Simulation summary

PET-MAD-S 1.6+D3(BJ) (machine-learned potential) predicts that BiSCl (P3m1) has a frequency of the lowest Γ-point optical mode (negative values denote imaginary frequencies) of 101.0 cm-1, a direction-averaged lattice contribution to the thermal conductivity at room temperature of 2.769 W m⁻¹ K⁻¹, a 300 K lattice thermal conductivity (LTC) transverse to the c axis of 3.655 W m⁻¹ K⁻¹, a κph ∥ c at room temperature of 0.998 W m⁻¹ K⁻¹ and a Tr(κL)/3 at room temperature with zero isotopic mass variance of 2.776 W m⁻¹ K⁻¹. r2SCAN+D3(BJ) predicts that NbSnS2Se2 (P-6m2) (remark: without LO-TO splitting) has a top zone-centre optical mode of 371 cm-1. PBEsol predicts that Ba2AuO2Cl (R-3m) (+2% equibiaxial strain in (11-20), other strain components zero) (remark: without LO-TO splitting) has a top zone-centre optical mode of 579 cm-1. r2SCAN gives ordered Sn0.5Si0.5Pb3 (P3m1) an electronic density of states near the Fermi level (within about 0.2 eV) of 0.301 states/eV per atom. MACE-MPA-0 (machine-learned potential) gives TaW3V4Ge4 (I4mm) a volume per atom of 14.5 A^3/atom. BEEF-vdW predicts that Pt3SSe3Te2 (P3m1) has a formation energy of -0.31 eV atom⁻¹. SevenNet-l3i5 (machine-learned potential) predicts that MnFe3 (Pm-3n) has a modulus of rigidity (Hill average) of 101.4 GPa, a Young's modulus (Voigt–Reuss–Hill average) of 261.2 GPa, an elastic stiffness coefficient c11 of 415.9 GPa, an elastic stiffness coefficient c12 of 99.93 GPa, an elastic stiffness coefficient c44 of 74.81 GPa and a highest phonon frequency at q = 0 for the cell used in the calculation of 277.8 cm-1. PBEsol gives CsTl2InBr4 (P2/m) a K0 of 19 GPa. HSE06 gives Y3GaSe2 (Immm) a Debye characteristic temperature from elastic data of 328.8 K. PBEsol gives ordered ZrSe0.5S0.5 (Imma) a volume per atom of 18.5 A^3/atom. optB86b-vdW gives NaLiZnTe2 (P3m1) a theoretical energy gap of 0.83 eV. LDA predicts that SrCdO2 (R-3m) has a theoretical direct band gap of 2.031 eV.